Simulation summary

We ran DFT (PBEsol) on full-Heusler Co2GaMn (+0.8% uniaxial strain parallel to [110]) and found that its total magnetic moment per atom is 1.02 μB per atom. Measurements on unstrained Co2GaMn (cubic Heusler, Fm-3m) find a saturation moment per atom of 1.01 μB.
When GaGe2Ni9 (P-3m1) is calculated with HISS, the total magnetic moment per atom is 0.42 μB per atom.
We ran r2SCAN meta-GGA on Mg2VO4 (C2/m) and found that its total magnetic moment per atom is 0.14 μB per atom.
We ran r2SCAN+rVV10 on CaCrLa2O6 (R-3) and found that its total magnetic moment per atom is 0.20 μB per atom.